Simulation summary

Formula, System, Theory, Remark, Result
Nb2O5 glass, "one N2 molecule, at one cell's bottleneck, in a ring of 5 Nb and 5 O atoms, centred 1.98 Å from the nearest atom of the undisturbed glass, closest contact N to O 2.29 Å", r2SCAN+rVV10, not checked against measurements; a learned potential made the glass; bonds of the glass change, "gas permeation barrier, taken as the maximum insertion energy along the easiest path through the glass with respect to the free gas 2.60 eV; ETS − E_min for diffusion (TS: highest point of the easiest path through the glass, min: lowest-energy site) 2.55 eV; zero-point energy correction to the permeation barrier 0.07 eV"
amorphous TiSi2O6, "one CO molecule, at one cell's bottleneck, in a ring of 3 Ti, 3 Si and 6 O atoms, centred 2.06 Å from the nearest atom of the undisturbed glass, closest contact C to O 2.52 Å", r2SCAN+rVV10, not checked against measurements; a learned potential made the glass, "gas permeation barrier, taken as the maximum insertion energy along the easiest path through the glass with respect to the free gas 0.96 eV; ETS − E_min for diffusion (TS: highest point of the easiest path through the glass, min: lowest-energy site) 1.29 eV; zero-point energy correction to the permeation barrier 0.06 eV"
amorphous GeSe, "one Ar atom, at one cell's bottleneck, in a ring of 10 Ge and 6 Se atoms, centred 2.32 Å from the nearest atom of the undisturbed glass, closest contact Ar to Se 2.97 Å", r2SCAN on r2SCAN+rVV10 geometries, "not checked against measurements; a learned potential made the glass; the top is approximate, as no saddle converged", "gas permeation barrier, taken as the maximum insertion energy along the easiest path through the glass with respect to the free gas 1.25 eV; ETS − E_min for diffusion (TS: highest point of the easiest path through the glass, min: lowest-energy site) 1.27 eV"
La2Si2O7 glass, "one N2 molecule, at one cell's bottleneck, centred 1.74 Å from the nearest atom of the undisturbed glass, closest contact N to O 2.43 Å", rev-vdW-DF2 on r2SCAN+rVV10 geometries, "not checked against measurements; a learned potential made the glass; bonds of the glass change; what the saddle joins is unconfirmed; a lower path may be missing; the top is approximate, as no saddle converged", "gas permeation barrier, taken as the maximum insertion energy along the easiest path through the glass with respect to the free gas 2.50 eV; ETS − E_min for diffusion (TS: highest point of the easiest path through the glass, min: lowest-energy site) 2.63 eV"
"SiN:H (Si-rich, amorphous, H content 13 at.%, model Si52N56H16)", "one H2 molecule, at one cell's bottleneck, centred 1.35 Å from the nearest atom of the undisturbed glass, closest contact H to H 1.55 Å", r2SCAN+rVV10, "not checked against measurements; the glass is a bond-switching model; what the saddle joins is unconfirmed; a lower path may be missing; the top is approximate, as no saddle converged", "gas permeation barrier, taken as the maximum insertion energy along the easiest path through the glass with respect to the free gas 2.12 eV; ETS − E_min for diffusion (TS: highest point of the easiest path through the glass, min: lowest-energy site) 2.22 eV; zero-point energy correction to the permeation barrier 0.19 eV"
Si40O40N18C10H14 model of amorphous SiOCN with 11 at.% hydrogen, "one CO molecule, at one cell's bottleneck, in a ring of 8 Si, 2 C, 1 N and 5 O atoms, centred 1.94 Å from the nearest atom of the undisturbed glass, closest contact C to H 2.32 Å", PBE0-D3(BJ) on r2SCAN+rVV10 geometries, "not checked against measurements; the glass is a bond-switching model; for the intact gas, which may also react with the glass", "gas permeation barrier, taken as the maximum insertion energy along the easiest path through the glass with respect to the free gas 0.94 eV; ETS − E_min for diffusion (TS: highest point of the easiest path through the glass, min: lowest-energy site) 1.34 eV"
GeS2 glass, "one Xe atom, at one cell's bottleneck, centred 2.39 Å from the nearest atom of the undisturbed glass, closest contact Xe to S 3.21 Å", r2SCAN+rVV10, "not checked against measurements; a learned potential made the glass; the top is approximate, as no saddle converged", "gas permeation barrier, taken as the maximum insertion energy along the easiest path through the glass with respect to the free gas 0.90 eV; ETS − E_min for diffusion (TS: highest point of the easiest path through the glass, min: lowest-energy site) 1.33 eV; zero-point energy correction to the permeation barrier 0.01 eV"
LaAlO3 glass, "one N2 molecule, at one cell's bottleneck, centred 1.47 Å from the nearest atom of the undisturbed glass, closest contact N to O 2.46 Å", PBE0-D3(BJ) on r2SCAN+rVV10 geometries, "not checked against measurements; a learned potential made the glass; bonds of the glass change; the gas only turns or shifts at the saddle; one of the path's saddles is unconfirmed, so the barrier may be too low; a lower path may be missing", "gas permeation barrier, taken as the maximum insertion energy along the easiest path through the glass with respect to the free gas 3.17 eV; ETS − E_min for diffusion (TS: highest point of the easiest path through the glass, min: lowest-energy site) 2.55 eV"